{"compound": "H|Ge1Si1|H at +0.02% strain with 8.5×10¹² holes per cm²", "method": "r²SCAN", "electric-field-induced change in Eg [meV]": 44}